Q: What does r2SCAN+rVV10 give for tetragonal AgCd2AlS4 in I-42m, #121?
A: The cell volume per atom is 22.9 A^3/atom.

Task: estimate the DFT-r2SCAN result for GdCrO3 in Pnma (remark: the magnetic order is undecided).
Answer: largest local moment 6.85 Bohr magnetons, Js 0.00 T and energy of the lowest non-ferromagnetic order relative to the ferromagnetic state -31 meV per magnetic atom

Q: What does G0W0@r2SCAN give for orthorhombic Ba2PdH4 in Pnma, #62?
A: The theoretical electronic energy gap Eg in the G0W0 approximation is 2.56 eV.

Task: estimate the DFT-r2SCAN result for hexagonal PaFeAl in P-62m, #189 (elements: metals).
Answer: minimum anti-site pair energy 1.05 eV

Q: What does DFT-r2SCAN give for tetragonal Co5Ni4 in I4/mmm, #139?
A: The incompressibility is 224 GPa.

Task: estimate the DFT-r2SCAN result for the orthorhombic Rb2FeO4 (102) surface in Pnma, #62.
Answer: surface energy γ 0.28 J m⁻²

Task: estimate the r2SCAN+rVV10 result for LaNiGe2 in Cmcm.
Answer: cell volume per atom 19.1 A^3/atom

Task: estimate the r2SCAN+rVV10 result for ZrCu6Si2 in P4/mmm.
Answer: cell volume per atom 12.9 A^3/atom

Q: What does DFT-r2SCAN give for tetragonal Cs3Pd2Hg7 in I4/mmm, #139?
A: The E_form is -0.30 eV per atom.

Q: What does DFT-r2SCAN give for a neutral N vacancy in ScHfN in P3m1?
A: The change in net magnetic moment per vacancy is 0.62 Bohr magnetons.

Task: estimate the DFT-r2SCAN result for the orthorhombic Ba4SbCl5 (001) surface in Pmn21, #31.
Answer: surface energy γ 0.34 J m⁻²

Q: What does the study of a defect (r2SCAN, against HSE06's band edges) give for O_i in tausonite (SrTiO3)?
A: The defect formation energy E_f (EF at midgap, most favorable chemical potentials) is 2.72 eV and the energy to form the interstitial from its elemental reservoir at a mid-gap Fermi level is 1.62 eV.

Q: What does r2SCAN+U give for hexagonal KGe2V3O9 in P63/mmc, #194?
A: The E_form is -2.28 eV per atom.

Task: estimate the r2SCAN+rVV10 result for the monoclinic MoSb2Se (102) surface in P21/c, #14.
Answer: E_vac − EF 4.49 eV

Task: estimate the DFT-r2SCAN result for the monoclinic FeCoSi2 (20-1) surface in P21, #4.
Answer: surface energy γ 2.37 J m⁻²

Task: estimate the B3LYP result for monoclinic Ba7InTa16O48 in Cm, #8.
Answer: volumetric mass density 6.83 g cm⁻³ and formation energy ΔEcp relative to the most competing phases 22 meV atom⁻¹

Task: estimate the DFT-r2SCAN result for the monoclinic TiSn9O20 (10-1) surface in C2/m, #12.
Answer: surface energy γ 1.20 J m⁻²

Task: estimate the the study of a defect (r2SCAN+rVV10, against HSE06's band edges) result for Cl_i in realgar (As4S4) in P21/c, #14.
Answer: defect formation energy E_f (EF at midgap, most favorable chemical potentials) 1.41 eV and energy to form the interstitial from its elemental reservoir at a mid-gap Fermi level 0.21 eV

Task: estimate the DFT-r2SCAN result for InO(OH) in Pmn21.
Answer: incompressibility 133 GPa

Task: estimate the DFT-r2SCAN result for the hexagonal TiIrZn (10-10) surface in P63/mmc, #194.
Answer: surface energy γ 1.80 J m⁻²

Q: What does DFT-r2SCAN give for cubic YTh31 in Pm-3m, #221?
A: The volumetric mass density is 11.74 g cm⁻³, the formation energy ΔEcp relative to the most competing phases is 9 meV atom⁻¹, the E_coh per atom is 5.86 eV per atom and the DOS at EF is 1.20 per eV per atom.

Q: What does r2SCAN+DMFT at 600 K with a fixed double counting, paramagnetic give for FeSi-type MnSi (double counting: fixed, kelvin: 600)?
A: The paramagnetic DMFT band gap is 0.0 eV.
In experiments on MnSi (P213), the band gap is 0 eV (a metal, no gap).

Task: estimate the DFT-HSE06 result for cubic PoO2 in Fm-3m, #225.
Answer: E_form -0.82 eV per atom
When PoO2 (Fm-3m) is measured, the formation enthalpy is -60 kcal/mol (298 K).

Q: What does DFT-r2SCAN give for the cubic MoIr3 (111) surface in Pm-3m, #221?
A: The surface energy γ is 2.46 J m⁻².

Q: What does DFT-r2SCAN give for the cubic VFeSb (110) surface in F-43m, #216?
A: The E_vac − EF is 4.51 eV.

Q: What does DFT-r2SCAN give for tetragonal NiPtAl2 in P4/mmm, #123?
A: The E_form is -0.83 eV per atom.

Task: estimate the r2SCAN+rVV10 result for Sr3MgSi2O8 in C2/c.
Answer: incompressibility 114 GPa

Task: estimate the DFT-r2SCAN result for Fe31Si in Fm-3m.
Answer: net magnetization 2.50 Bohr magnetons per atom

Task: estimate the DFT-r2SCAN result for orthorhombic TiCu4 in Pnma, #62 (remark: 28% if the elements aren't told apart).
Answer: fraction of the Wulff shape covered by the predominant {hkl} family 17 %

Q: What does DFT-HSE06 give for trigonal Ba3SrTa2O9 in P-3m1, #164?
A: The theoretical Eg (direct) is 5.12 eV, the volumetric mass density is 7.15 g cm⁻³ and the formation energy ΔEcp relative to the most competing phases is 14 meV atom⁻¹.

Q: What does r2SCAN+rVV10 give for tetragonal LiZnPS4 in I-4, #82?
A: The rigidity modulus is 17 GPa and the modulus of elasticity in tension is 44 GPa.

Q: What does r2SCAN+rVV10 give for RaSc2O2 in I4/mmm?
A: The net magnetization is 0.00 Bohr magnetons per atom.